Simulation summary

IrCsSe2 (#160) was studied in PBEsol, where its calculated band gap equals 1.01 eV.
Within HSE06, CaSO4 (I41/amd) is found to have a calculated band gap of 8.07 eV.
SrO4Cl2 (#68) was studied in vdW-DF-cx (remark: doubtful: it relaxed to a cell whose proportions differ from the given one's by over 8%), where its calculated band gap equals 1.90 eV.
AlIn2NAs2 (#119) (ε_biax = +0.5% in the (001) plane) was studied in MS1, where its calculated band gap equals 0.00 eV.
TlGaSSe (R3m) was studied in HSE06+D3(BJ), where its calculated band gap equals 0.77 eV.
Within HSEsol, GaHfSc2 (#123) is found to have a calculated band gap of 0.00 eV.
Within HSE06+D3(BJ), silver(II) triflate (#2) is found to have a calculated band gap of 0.00 eV.
NbSnS4 (P2/m) was studied in PBEsol+DMFT, where its calculated band gap equals 0.00 eV.
BaCaS2 (P63/mmc) was studied in r2SCAN, where its calculated band gap equals 2.43 eV.
GaNiCuBa (#160) was studied in HSE06, where its calculated band gap equals 0.00 eV.
Within optB88-vdW+U, Cd3ZnS2Te2 (P3m1) (at 3 GPa) (remark: doubtful: the gap is so narrow that the bands may be crossed or inverted) is found to have a calculated band gap of 0.05 eV.
Cd2CaK2Te4 (#12) was studied in r2SCANh, where its calculated band gap equals 2.27 eV.
Within r2SCAN, MoZnN2 (#194) (+1% biaxial strain parallel to (0001), zero out-of-plane strain) is found to have a calculated band gap of 0.43 eV.
Within HISS, 1T-Sc2CCl2 (#164) is found to have a calculated band gap of 2.01 eV.
Within HSE06, Mg3Sc2Os (P4/mmm) is found to have a calculated band gap of 0.00 eV.
Cu3W (#25) (keeping the WAl3 lattice) was studied in HSE06, where its calculated band gap equals 0.00 eV.